Relaxed structures from a DFT study of SiH2I2 adsorbed on Si-terminated NiSi2(111) precovered with 1.7 PF3 per nm²

They can include metastable forms and reference structures, such as a clean host or a free molecule. Learned potentials proposed many of the starting structures, and made any amorphous part.

A slab (F6H2I2Ni36P2Si73), relaxed in rev-vdW-DF2 with the first 54 atoms held:
121
Lattice="11.5344 0 0 -5.7672 9.9891 0 0 0 30" pbc="T T F"
Si 0 2.22 6
Si 3.845 2.22 6
Si 7.69 2.22 6
Si -1.922 5.55 6
Si 1.922 5.55 6
Si 5.767 5.55 6
Si -3.845 8.879 6
Si 0 8.879 6
Si 3.845 8.879 6
Ni 1.922 1.11 6.785
Ni 5.767 1.11 6.785
Ni 9.612 1.11 6.785
Ni 0 4.44 6.785
Ni 3.845 4.44 6.785
Ni 7.69 4.44 6.785
Ni -1.922 7.769 6.785
Ni 1.922 7.769 6.785
Ni 5.767 7.769 6.785
Si 0 0 7.57
Si 3.845 0 7.57
Si 7.69 0 7.57
Si -1.922 3.33 7.57
Si 1.922 3.33 7.57
Si 5.767 3.33 7.57
Si -3.845 6.659 7.57
Si 0 6.659 7.57
Si 3.845 6.659 7.57
Si 1.922 1.11 9.139
Si 5.767 1.11 9.139
Si 9.612 1.11 9.139
Si 0 4.44 9.139
Si 3.845 4.44 9.139
Si 7.69 4.44 9.139
Si -1.922 7.769 9.139
Si 1.922 7.769 9.139
Si 5.767 7.769 9.139
Ni 0 0 9.924
Ni 3.845 0 9.924
Ni 7.69 0 9.924
Ni -1.922 3.33 9.924
Ni 1.922 3.33 9.924
Ni 5.767 3.33 9.924
Ni -3.845 6.659 9.924
Ni 0 6.659 9.924
Ni 3.845 6.659 9.924
Si 0 2.22 10.709
Si 3.845 2.22 10.709
Si 7.69 2.22 10.709
Si -1.922 5.55 10.709
Si 1.922 5.55 10.709
Si 5.767 5.55 10.709
Si -3.845 8.879 10.709
Si 0 8.879 10.709
Si 3.845 8.879 10.709
Si -1.89 3.311 12.274
Si 1.957 3.311 12.271
Si 5.798 3.311 12.273
Si -3.812 6.641 12.274
Si 0.034 6.641 12.272
Si 3.877 6.64 12.276
Si -5.733 9.968 12.274
Si -1.89 9.97 12.274
Si 1.955 9.967 12.273
Ni 0.039 2.199 13.057
Ni 3.88 2.201 13.064
Ni 7.721 2.196 13.054
Ni -1.885 5.533 13.058
Ni 1.956 5.528 13.067
Ni 5.803 5.528 13.068
Ni -3.81 8.858 13.066
Ni 0.036 8.857 13.063
Ni 3.88 8.859 13.069
Si 9.65 1.091 13.846
Si 7.73 4.415 13.847
Si 1.964 1.086 13.852
Si 5.8 1.085 13.851
Si 0.037 4.417 13.852
Si 3.882 4.417 13.856
Si 1.959 7.747 13.855
Si 5.805 7.747 13.857
Si -1.884 7.752 13.855
Si 0.086 2.172 15.434
Si 3.898 2.195 15.447
Si 7.71 2.169 15.431
Si 1.966 5.513 15.448
Si -1.867 5.556 15.437
Si -3.798 8.842 15.45
Si 0.058 8.845 15.45
Si 5.828 5.512 15.452
Si 3.896 8.857 15.453
Ni 9.667 1.092 16.148
Ni 7.755 4.401 16.148
Ni 1.983 1.074 16.165
Ni 5.811 1.074 16.163
Ni 0.045 4.402 16.16
Ni 3.896 4.409 16.162
Ni -1.869 7.747 16.17
Ni 1.975 7.736 16.16
Ni 5.818 7.736 16.165
Si -1.871 3.297 16.809
Si 1.971 3.301 16.91
Si 5.829 3.301 16.909
Si -3.791 6.617 16.912
Si 0.052 6.623 16.915
Si 3.893 6.628 16.877
Si -5.723 9.964 16.907
Si -1.871 9.96 16.877
Si 1.981 9.967 16.911
P -1.839 3.31 19.189
H -4.582 8.393 19.58
F -0.619 2.618 19.894
F -1.814 4.703 19.912
F 0.095 9.227 19.947
F 8.509 2.623 19.954
P 4.589 0.15 20.249
F 5.314 1.568 20.157
I 5.855 5.404 20.232
I 3.8 8.878 20.213
Si 5.994 7.834 20.575
F 4.627 0.013 21.841
H 6.419 8.092 21.976

A slab (F6H2I2Ni36P2Si73), relaxed in rev-vdW-DF2 with the first 54 atoms held:
121
Lattice="11.5344 0 0 -5.7672 9.9891 0 0 0 30" pbc="T T F"
Si 0 2.22 6
Si 3.845 2.22 6
Si 7.69 2.22 6
Si -1.922 5.55 6
Si 1.922 5.55 6
Si 5.767 5.55 6
Si -3.845 8.879 6
Si 0 8.879 6
Si 3.845 8.879 6
Ni 1.922 1.11 6.785
Ni 5.767 1.11 6.785
Ni 9.612 1.11 6.785
Ni 0 4.44 6.785
Ni 3.845 4.44 6.785
Ni 7.69 4.44 6.785
Ni -1.922 7.769 6.785
Ni 1.922 7.769 6.785
Ni 5.767 7.769 6.785
Si 0 0 7.57
Si 3.845 0 7.57
Si 7.69 0 7.57
Si -1.922 3.33 7.57
Si 1.922 3.33 7.57
Si 5.767 3.33 7.57
Si -3.845 6.659 7.57
Si 0 6.659 7.57
Si 3.845 6.659 7.57
Si 1.922 1.11 9.139
Si 5.767 1.11 9.139
Si 9.612 1.11 9.139
Si 0 4.44 9.139
Si 3.845 4.44 9.139
Si 7.69 4.44 9.139
Si -1.922 7.769 9.139
Si 1.922 7.769 9.139
Si 5.767 7.769 9.139
Ni 0 0 9.924
Ni 3.845 0 9.924
Ni 7.69 0 9.924
Ni -1.922 3.33 9.924
Ni 1.922 3.33 9.924
Ni 5.767 3.33 9.924
Ni -3.845 6.659 9.924
Ni 0 6.659 9.924
Ni 3.845 6.659 9.924
Si 0 2.22 10.709
Si 3.845 2.22 10.709
Si 7.69 2.22 10.709
Si -1.922 5.55 10.709
Si 1.922 5.55 10.709
Si 5.767 5.55 10.709
Si -3.845 8.879 10.709
Si 0 8.879 10.709
Si 3.845 8.879 10.709
Si -1.89 3.311 12.277
Si 1.954 3.31 12.273
Si 5.801 3.311 12.273
Si -3.812 6.64 12.273
Si 0.033 6.64 12.273
Si 3.877 6.641 12.275
Si -5.734 9.97 12.274
Si -1.89 9.969 12.279
Si 1.956 9.97 12.274
Ni 0.037 2.197 13.064
Ni 3.88 2.203 13.06
Ni 7.722 2.198 13.065
Ni -1.888 5.533 13.063
Ni 1.954 5.527 13.055
Ni 5.805 5.528 13.055
Ni -3.812 8.856 13.066
Ni 0.039 8.856 13.065
Ni 3.881 8.864 13.056
Si 3.882 4.425 13.848
Si 7.731 4.416 13.848
Si 1.961 1.088 13.856
Si 5.804 1.087 13.856
Si 9.649 1.091 13.854
Si 0.033 4.416 13.851
Si -1.884 7.748 13.858
Si 1.968 7.743 13.85
Si 5.798 7.743 13.851
Si 3.898 2.234 15.44
Si -1.868 5.533 15.447
Si 1.942 5.5 15.436
Si 5.855 5.501 15.436
Si -3.832 8.824 15.449
Si 0.095 8.823 15.447
Si 3.9 8.887 15.439
Si 0.065 2.18 15.452
Si 7.733 2.179 15.45
Ni 1.986 1.074 16.162
Ni 5.814 1.073 16.162
Ni 9.666 1.085 16.163
Ni 0.046 4.404 16.158
Ni 3.9 4.43 16.159
Ni 7.752 4.404 16.154
Ni -1.867 7.746 16.165
Ni 1.996 7.726 16.16
Ni 5.803 7.726 16.162
Si 3.899 6.628 16.814
Si -1.868 9.957 16.802
Si -1.87 3.296 16.855
Si 1.982 3.299 16.928
Si 5.815 3.297 16.925
Si -3.794 6.63 16.938
Si 0.058 6.63 16.937
Si -5.711 9.954 16.942
Si 1.973 9.953 16.939
P -1.88 9.974 19.142
P 3.897 6.619 19.168
H -1.874 4.975 19.462
F 3.888 1.383 19.863
F 2.697 5.921 19.902
F 5.1 5.926 19.902
F 3.894 8.005 19.904
F -3.083 9.295 19.893
F -0.68 9.293 19.897
I 0.152 2.572 20.309
I 7.632 2.574 20.305
Si -1.875 3.943 20.537
H -1.876 4.541 21.898

A slab (F6H2I2Ni36P2Si73), relaxed in rev-vdW-DF2 with the first 54 atoms held:
121
Lattice="11.5344 0 0 -5.7672 9.9891 0 0 0 30" pbc="T T F"
Si 0 2.22 6
Si 3.845 2.22 6
Si 7.69 2.22 6
Si -1.922 5.55 6
Si 1.922 5.55 6
Si 5.767 5.55 6
Si -3.845 8.879 6
Si 0 8.879 6
Si 3.845 8.879 6
Ni 1.922 1.11 6.785
Ni 5.767 1.11 6.785
Ni 9.612 1.11 6.785
Ni 0 4.44 6.785
Ni 3.845 4.44 6.785
Ni 7.69 4.44 6.785
Ni -1.922 7.769 6.785
Ni 1.922 7.769 6.785
Ni 5.767 7.769 6.785
Si 0 0 7.57
Si 3.845 0 7.57
Si 7.69 0 7.57
Si -1.922 3.33 7.57
Si 1.922 3.33 7.57
Si 5.767 3.33 7.57
Si -3.845 6.659 7.57
Si 0 6.659 7.57
Si 3.845 6.659 7.57
Si 1.922 1.11 9.139
Si 5.767 1.11 9.139
Si 9.612 1.11 9.139
Si 0 4.44 9.139
Si 3.845 4.44 9.139
Si 7.69 4.44 9.139
Si -1.922 7.769 9.139
Si 1.922 7.769 9.139
Si 5.767 7.769 9.139
Ni 0 0 9.924
Ni 3.845 0 9.924
Ni 7.69 0 9.924
Ni -1.922 3.33 9.924
Ni 1.922 3.33 9.924
Ni 5.767 3.33 9.924
Ni -3.845 6.659 9.924
Ni 0 6.659 9.924
Ni 3.845 6.659 9.924
Si 0 2.22 10.709
Si 3.845 2.22 10.709
Si 7.69 2.22 10.709
Si -1.922 5.55 10.709
Si 1.922 5.55 10.709
Si 5.767 5.55 10.709
Si -3.845 8.879 10.709
Si 0 8.879 10.709
Si 3.845 8.879 10.709
Si -1.891 3.311 12.277
Si 1.954 3.31 12.273
Si 5.801 3.311 12.273
Si -3.812 6.64 12.273
Si 0.032 6.64 12.273
Si 3.877 6.641 12.275
Si -5.734 9.97 12.274
Si -1.89 9.97 12.279
Si 1.956 9.97 12.274
Ni 0.037 2.198 13.064
Ni 3.88 2.204 13.061
Ni 7.722 2.198 13.065
Ni -1.888 5.534 13.063
Ni 1.953 5.527 13.055
Ni 5.805 5.528 13.055
Ni -3.813 8.856 13.066
Ni 0.038 8.857 13.065
Ni 3.881 8.864 13.056
Si 3.882 4.425 13.848
Si 7.73 4.416 13.848
Si 1.961 1.088 13.857
Si 5.804 1.088 13.856
Si 9.649 1.092 13.854
Si 0.033 4.416 13.851
Si -1.884 7.748 13.857
Si 1.968 7.743 13.85
Si 5.798 7.743 13.851
Si 3.898 2.234 15.44
Si -1.869 5.534 15.447
Si 1.942 5.5 15.436
Si 5.855 5.501 15.436
Si -3.832 8.824 15.449
Si 0.095 8.823 15.447
Si 3.899 8.887 15.439
Si 0.065 2.18 15.452
Si 7.732 2.179 15.45
Ni 1.985 1.074 16.162
Ni 5.813 1.073 16.162
Ni 9.666 1.085 16.163
Ni 0.046 4.405 16.157
Ni 3.899 4.43 16.159
Ni 7.752 4.404 16.154
Ni -1.867 7.747 16.165
Ni 1.995 7.726 16.16
Ni 5.803 7.726 16.161
Si 3.899 6.628 16.814
Si -1.868 9.957 16.802
Si -1.87 3.296 16.855
Si 1.981 3.299 16.928
Si 5.814 3.298 16.925
Si -3.794 6.63 16.938
Si 0.057 6.63 16.937
Si -5.711 9.954 16.942
Si 1.973 9.953 16.939
P -1.883 9.978 19.143
P 3.892 6.617 19.168
H -1.87 4.997 19.441
F 3.89 1.39 19.86
F 2.689 5.92 19.898
F 5.092 5.92 19.905
F 3.89 8.001 19.907
F -3.09 9.306 19.893
F -0.688 9.293 19.903
I 0.153 2.602 20.315
I 7.633 2.607 20.313
Si -1.873 3.978 20.528
H -1.873 4.592 21.882

A slab (F6H2I2Ni36P2Si73), relaxed in rev-vdW-DF2 with the first 54 atoms held:
121
Lattice="11.5344 0 0 -5.7672 9.9891 0 0 0 30" pbc="T T F"
Si 0 2.22 6
Si 3.845 2.22 6
Si 7.69 2.22 6
Si -1.922 5.55 6
Si 1.922 5.55 6
Si 5.767 5.55 6
Si -3.845 8.879 6
Si 0 8.879 6
Si 3.845 8.879 6
Ni 1.922 1.11 6.785
Ni 5.767 1.11 6.785
Ni 9.612 1.11 6.785
Ni 0 4.44 6.785
Ni 3.845 4.44 6.785
Ni 7.69 4.44 6.785
Ni -1.922 7.769 6.785
Ni 1.922 7.769 6.785
Ni 5.767 7.769 6.785
Si 0 0 7.57
Si 3.845 0 7.57
Si 7.69 0 7.57
Si -1.922 3.33 7.57
Si 1.922 3.33 7.57
Si 5.767 3.33 7.57
Si -3.845 6.659 7.57
Si 0 6.659 7.57
Si 3.845 6.659 7.57
Si 1.922 1.11 9.139
Si 5.767 1.11 9.139
Si 9.612 1.11 9.139
Si 0 4.44 9.139
Si 3.845 4.44 9.139
Si 7.69 4.44 9.139
Si -1.922 7.769 9.139
Si 1.922 7.769 9.139
Si 5.767 7.769 9.139
Ni 0 0 9.924
Ni 3.845 0 9.924
Ni 7.69 0 9.924
Ni -1.922 3.33 9.924
Ni 1.922 3.33 9.924
Ni 5.767 3.33 9.924
Ni -3.845 6.659 9.924
Ni 0 6.659 9.924
Ni 3.845 6.659 9.924
Si 0 2.22 10.709
Si 3.845 2.22 10.709
Si 7.69 2.22 10.709
Si -1.922 5.55 10.709
Si 1.922 5.55 10.709
Si 5.767 5.55 10.709
Si -3.845 8.879 10.709
Si 0 8.879 10.709
Si 3.845 8.879 10.709
Si -1.89 3.31 12.273
Si 1.956 3.311 12.273
Si 5.799 3.31 12.276
Si -3.813 6.639 12.274
Si 0.033 6.642 12.275
Si 3.878 6.64 12.274
Si -5.735 9.971 12.279
Si -1.889 9.97 12.273
Si 1.956 9.97 12.274
Ni 0.036 2.204 13.065
Ni 3.876 2.198 13.065
Ni 7.727 2.197 13.062
Ni -1.89 5.526 13.053
Ni 1.96 5.528 13.054
Ni 5.8 5.531 13.063
Ni -3.807 8.857 13.064
Ni 0.036 8.865 13.059
Ni 3.878 8.857 13.066
Si 0.038 4.427 13.85
Si 3.884 4.416 13.849
Si 7.724 4.416 13.845
Si -1.877 7.743 13.849
Si 1.954 7.743 13.849
Si 1.959 1.087 13.857
Si 5.803 1.093 13.855
Si 9.65 1.088 13.856
Si 5.806 7.747 13.856
Si 0.052 2.237 15.446
Si 3.884 2.18 15.449
Si 7.755 2.179 15.45
Si -1.9 5.5 15.433
Si 2.009 5.501 15.436
Si 5.82 5.531 15.448
Si -3.753 8.825 15.446
Si 3.86 8.824 15.45
Si 0.055 8.887 15.442
Ni 7.738 4.404 16.147
Ni 1.966 1.073 16.164
Ni 5.82 1.087 16.164
Ni 9.675 1.074 16.159
Ni 0.056 4.433 16.16
Ni 3.903 4.403 16.156
Ni -1.851 7.727 16.158
Ni 1.959 7.726 16.158
Ni 5.822 7.743 16.162
Si 0.053 6.63 16.817
Si -5.714 9.956 16.806
Si -1.862 3.303 16.933
Si 1.969 3.297 16.932
Si 5.815 3.306 16.853
Si -3.788 6.628 16.93
Si 3.896 6.63 16.937
Si 1.98 9.95 16.94
Si -1.874 9.952 16.934
H 7.816 2.351 18.908
P 5.794 9.884 19.145
P 0.043 6.68 19.174
H 5.593 1.699 19.834
F 4.601 9.135 19.833
F -0.003 1.25 19.934
F -1.16 5.999 19.914
F 1.243 6.006 19.925
F 0.037 8.085 19.873
F -4.533 9.182 19.86
Si 6.863 2.44 20.049
I 6.314 4.82 20.403
I 7.995 1.465 22.007
